Calculated properties

[r²SCAN] Hf₂BSb [P6₃/mmc, no. 194]: crystallographic density Dx = 11.03 g/cc, formation energy ΔEcp relative to the most competing phases = 69 meV/atom, cohesive energy = 6.07 eV atom⁻¹, density of states at the Fermi level = 0.46 per eV per atom
[r2SCAN+rVV10 with HSE06 band edges] film of cubic Ar (100) on α-B₆O (101̄1), fit 3: VBM of Ar relative to B₆O = -4.44 eV, CBM of Ar relative to B₆O = 3.16 eV
[r2SCAN+rVV10] cubic AlP (110) on a palmierite-type Sr₃V₂O₈ (011̄2) substrate: work of separation = 1.57 J/m^2, minimum atom–atom distance between film and substrate = 1.84 angstrom, dipole-induced potential shift at the interface = 2.39 eV
[r2SCAN+rVV10] P-3m1 SrMg2N2(10-11) on P-3m1 CaMg2N2(10-11), fit 3: work of separation = 2.06 J/m^2, minimum atom–atom distance between film and substrate = 2.14 angstrom, dipole-induced potential shift at the interface = -0.556 eV
[r2SCAN+rVV10] Nb(110) on Ca-ended CaZrO3(010) (orthorhombic perovskite structure) (remark: this method failed a lab check: a work of adhesion's change between two substrates): work of separation = 1.49 J/m^2, metal–substrate work of adhesion Wa (not exceeding 2σ_metal) = 1.49 J/m^2, Young contact angle θY = 113 degrees
[r2SCAN+rVV10] rock-salt LiI (100) on a tetragonal BaZrN₂ (001) substrate: work of separation = 0.675 J/m^2, minimum atom–atom distance between film and substrate = 2.17 angstrom, dipole-induced potential shift at the interface = 3.60 eV
[r2SCAN+rVV10] monoclinic ZrO₂ (111̄) on a monoclinic InTaO₄ (111̄) substrate: work of separation = 2.09 J/m^2, minimum atom–atom distance between film and substrate = 1.97 angstrom, dipole-induced potential shift at the interface = -0.123 eV
[r²SCAN] Ta₃P [I4̄, no. 82], (110)-oriented surface: work function φ = 3.69 eV